Calculated properties

| compound | symmetry | case | functional | remark | result | experimental value |
|---|---|---|---|---|---|---|
| Ta3CrMo2Co3Pt3 | P-1 | - | LDA | doubtful: it includes the strain energy of another functional's geometry | ΔHf -0.31 eV atom⁻¹ | - |
| La4CuIn3 | Pmm2 | - | MACE-MPA-0 (machine-learned potential) | - | polycrystalline shear modulus in the Voigt-Reuss-Hill approximation 11.97 GPa; VRH Young's modulus 32.42 GPa; νH 0.354; speed of sound (longitudinal, polycrystalline) 2.878 km s⁻¹; polycrystalline transverse sound velocity 1.367 km s⁻¹; Debye characteristic temperature from elastic data 145.4 K | - |
| Ca₄Au₄BiSb₃ | P-43m, No. 215 | - | SevenNet-0 (machine-learned potential) | - | ΔHf -0.81 eV atom⁻¹ | - |
| beta-TaNO | P2₁/c, No. 14 | -0.8% biaxial strain in the (010) plane | r²SCAN | - | lowest Γ-point phonon frequency excluding acoustic modes (imaginary reported as negative) 129.0 cm^-1; mean electronic dielectric constant ε∞ 7.920; mean long-wavelength refractive index 2.814 | - |
| Li₃VS₃Se | R3m, No. 160 | - | HSE06 | - | calculated energy band gap 2.89 eV | - |
| TaWPt₆ | P-6m2, No. 187 | - | PBEsol | - | bulk modulus 302 GPa | - |
| La₂PtTe | R-3m, No. 166 | - | rev-vdW-DF2 | without LO-TO splitting | top zone-centre optical mode 141 cm^-1 | - |
| WTiZrSnS₈ | P-1, No. 2 | - | GFN1-xTB (tight binding) | without LO-TO splitting | top zone-centre optical mode 372 cm^-1 | - |
| HfNb₂RuN₄ | P3m1, No. 156 | - | PBEsol | - | density of states N(E) averaged over approximately EF ± 0.2 eV 0.319 states/eV per atom | - |
| TaNiGa | F-43m | -1% biaxial strain in the (001) plane | PET-OMat-S (machine-learned potential) | without LO-TO splitting | top zone-centre optical mode 271 cm^-1 | - |
| rutile SnO2 | P42/mnm | +1.5% biaxial strain in the (100) plane | HISS | without LO-TO splitting | top zone-centre optical mode 802 cm^-1 | unstrained SnO2 (rutile, P42/mnm): highest zone-centre phonon 776 cm⁻¹ (single crystal, B2g, Raman) |
| Sc₃GaPb | Pm-3m, No. 221 | - | LDA | - | bulk modulus 64 GPa | - |
| Zr5Ag | P4/mmm | - | LDA | doubtful: it includes the strain energy of another functional's geometry | ΔHf -0.02 eV atom⁻¹ | - |
| InGaBAlP₄ | Pm, No. 6 | - | rev-vdW-DF2 | - | calculated minimum direct band gap 0.549 eV | - |
| Sr2PdPtSb2 | Pc | - | MACE-MPA-0 (machine-learned potential) | - | polycrystalline shear modulus in the Voigt-Reuss-Hill approximation 23.17 GPa; VRH Young's modulus 61.30 GPa; νH 0.323; speed of sound (longitudinal, polycrystalline) 3.504 km s⁻¹; polycrystalline transverse sound velocity 1.792 km s⁻¹; Debye characteristic temperature from elastic data 197.7 K | - |
| CuIn₂ | P4/nmm, No. 129 | - | PBEsol | - | volume per atom 20.0 Å³ per atom | - |
| RuSi2Al6 | P-62m | - | PET-OMat-S (machine-learned potential) | - | ΔHf -0.17 eV atom⁻¹ | - |
| barium aluminum tantalate | Fm-3m, No. 225 | - | PBEsol | - | polycrystalline shear modulus in the Voigt-Reuss-Hill approximation 104.6 GPa; VRH Young's modulus 261.8 GPa; elastic constant C11 275.0 GPa; elastic constant C12 126.1 GPa; elastic constant C44 131.4 GPa | - |
| YHf₂N₃ | P-3m1, No. 164 | - | PET-OMat-S (machine-learned potential) | - | ΔHf -1.84 eV atom⁻¹ | - |
| Cu₃Ni | I4/mmm, No. 139 | - | HSE06 | - | ΔHf 0.07 eV atom⁻¹ | - |
| Ba₈CuAu₃ | C2/m, No. 12 | - | r²SCAN | - | volume per atom 41.7 Å³ per atom | - |
| KF3 | R-3m | - | PBEsol | - | low-frequency dielectric constant 7.8 | - |
| LaFe2Si2 | I4/mmm | - | PBEsol | without LO-TO splitting | top zone-centre optical mode 426 cm^-1 | - |
| BaCaMo4O8 | Amm2 | - | r2SCAN+D3(BJ) | - | ΔHf -2.11 eV atom⁻¹ | - |